clean platinum (111) surface, reaction Mo(NMe2)4 → Mo(NMe2)3* + NMe2* (Mo(NMe2)4 = tetrakis(dimethylamido)molybdenum), 1.07 nm² cell, gas at 10 Pa
functional: transition-state theory on r²SCAN+rVV10
remark: this method missed its lab check on sticking probabilities; a higher saddle may lie on the way; crowded by its periodic images; its electronic state is in doubt; other bonds change too; the product can fall back, so it assumes a further step that takes 1 s
lg(r_net / s⁻¹) per site, competing pathways excluded, T = 150 °C: 0.4
lg(r_net / s⁻¹) per site, competing pathways excluded, T = 250 °C: 0.7
lg(r_net / s⁻¹) per site, competing pathways excluded, T = 350 °C: 0.9
lg(r_net / s⁻¹) per site, competing pathways excluded, T = 450 °C: 1.0

CH₃ on an isolated monolayer of MoS₂, coverage 0.72 per nm², intact
functional: r²SCAN+rVV10
remark: the gap nearly closes, so it's sensitive to the cell and method
sum of the net atomic Bader charges over the adsorbate: 0.17 e
change in vacuum level on adsorption: -0.53 eV
unsigned net spin moment of the adsorbate by Hirshfeld population analysis: 0.00 μ_B

tetragonal GeO₂, germanium vacancies, charge -4, no free-carrier scattering, 1e20 defects/cm³, averaged over directions
functional: r²SCAN + T-matrix and Boltzmann transport
remark: this method missed its lab check on dopants that give free carriers; the defect's scattering is probably a little low; the change in the bonds probably reaches beyond the atoms calculated; a lower structure may have been missed; this charge state may not be the stable one
loss of lattice thermal conductivity (LTC) at 300 K: 35 %
additional thermal resistivity at 300 K: 10 m K/kW

SiH₂I₂* → SiHI₂* + H* on O-precovered, Si-terminated tetragonal MoSi₂(112) (12.1 O/nm²), 1.24 nm² cell
functional: optB88-vdW//rev-vdW-DF2
remark: not checked against measurements; the surface itself rearranges; the layer has a lower arrangement that the search missed; may include a further rebuilding of the surface
surface reaction energy ΔE, each adsorbate in its own cell: -0.29 eV

reaction CN* → C* + N* on Hf/N-terminated HfN(100)
functional: harmonic transition-state theory on optB88-vdW//rev-vdW-DF2
remark: the same calculation in rev-vdW-DF2 missed its lab check on barriers; the program warned about an electronic state; a much lower path may exist
log10 of the forward rate constant in s⁻¹ at 200 °C: -24.3
log10 of the forward rate constant in s⁻¹ at 300 °C: -17.9
log10 of the forward rate constant in s⁻¹ at 400 °C: -13.5
log10 of the reverse reaction rate per site in s⁻¹ at unit coverages and 300 °C: 3.7

Co (P6₃/mmc, No. 194), in compression along [10-10], other stresses relaxed
functional: DFT (PBEsol)
frequency of the softest non-translational phonon mode in a small supercell under 8% compressive strain (negative values denote imaginary modes): 2.34 THz

Rh (Fm-3m, No. 225), freestanding 0.67-nm-thick (110)-oriented thin film, 5 atomic layers, 300 K, current along [1-10]
functional: PBEsol + non-self-consistent spin-orbit coupling on rescaled r²SCAN geometries
remark: not checked against measurements; functionals differ widely on its moments
ballistic conductance per unit width G/W: 15.0 G₀/nm
ballistic Landauer conductance per cross-sectional area G/A: 1.74 ×10¹⁵ S/m²
ballistic conductance per unit area relative to bulk: 0.760
σ/σ_bulk in the constant relaxation time approximation with τ = τ_bulk: 0.518

Pd₄S (P-42₁c, No. 114), r2SCAN structure
functional: r²SCAN+SOC + Boltzmann transport with a constant relaxation time
remark: the same calculation in r2SCAN missed its lab check on Hall coefficients for a constant mean free path; the mean Hall coefficient's sign depends on the scattering that is assumed
295 K ordinary Hall coeff. (low field, B along a, − for electrons, + for holes): 2.30 ×10⁻¹⁰ m³/C
low-field ordinary R_H (295 K, H ∥ c): -5.94 ×10⁻¹⁰ m³/C
low-field ordinary Hall constant at 295 K, averaged over field directions (positive if hole-like): -0.443 ×10⁻¹⁰ m³/C

the reaction SiCl2I2* → SiCl2I* + I* on Si-terminated NiSi2(111)
functional: RPBE//rev-vdW-DF2
remark: the reactant is unbound in this method, so this means little
activation barrier relative to the adsorbed reactant: 0.59 eV

charge-compensated Mg-doped Hf₀.₅Zr₀.₅O₂, space group Pbcn (No. 60), 3.12% cation-site doping, 1.56% of O sites vacant, stress-free, one quasi-random Zr16Hf15MgO63 cell
functional: DFT (PBEsol)
remark: not checked against measurements
calculated bandgap energy (counting any defect levels): 4.0 eV

polar orthorhombic (Pca21) Hf₀.₅Zr₀.₅O₂ with Ce on 6.25% of the cation sites, stress-free, one quasi-random Hf15Zr15Ce2O64 cell
functional: HSE06 hybrid DFT
remark: not checked against measurements
VRH bulk modulus: 212 GPa
Hill-averaged shear modulus: 109 GPa

N-doped Pca2₁ Hf₀.₅Zr₀.₅O₂ with N substituting on 6.25% of the anion sublattice and compensating O vacancies on 3.12% of O sites, stress-free, one quasi-random Hf16Zr16O58N4 cell, single domain, axis 1 the long one and 3 along the polarization as counted from fluorite
functional: HSE06 hybrid DFT
remark: not checked against measurements; functionals disagree widely
piezoelectric coefficient e33: -0.14 C m⁻²

reaction Mo((CH3)3CN)2(C2H4)Cl* → Mo((CH3)3CN)2Cl* + C2H4* on Mo(110)
functional: optB88-vdW//rev-vdW-DF2
remark: this method puts whole depositions too far uphill
surface reaction energy ΔE, each adsorbate in its own cell: -0.22 eV

decomposition of surface-bound Ni(CO) to Ni* and CO* on Al/Ni-terminated NiAl (110)
functional: r²SCAN+rVV10//rev-vdW-DF2
remark: this method puts whole depositions too far uphill
surface reaction energy ΔE, each adsorbate in its own cell: 0.44 eV

aqueous reaction of H₂SO₄ with B(OH)₂-OSi(OH)₃ (a model cluster for borosilicate glass) that breaks the B–O bond, 3 further explicit waters, etchant at 1 mol/L, its parts already together, associative path
functional: LC-ωPBE-D3(BJ)/SMD//B3LYP-D4
remark: this method missed its lab check
Gibbs free energy change from the separated reactants to the product complex at 25 °C: 41.4 kJ mol⁻¹

gaseous MoCpH2, name: (cyclopentadienyl)dihydridomolybdenum
functional: binary-encounter-Bethe (BEB) theory on Hartree-Fock orbitals with an ωB97M-V threshold
remark: not checked against measurements; Hartree-Fock's electronic state may differ from DFT's
electron collisional ionisation rate coefficient in a Maxwellian plasma with kT_e = 2 eV: 7.2e-16 m³/s
electron collisional ionisation rate coefficient in a Maxwellian plasma with kT_e = 3 eV: 4.8e-15 m³/s
electron collisional ionisation rate coefficient in a Maxwellian plasma with kT_e = 5 eV: 2.7e-14 m³/s
electron collisional ionisation rate coefficient in a Maxwellian plasma with kT_e = 10 eV: 1.2e-13 m³/s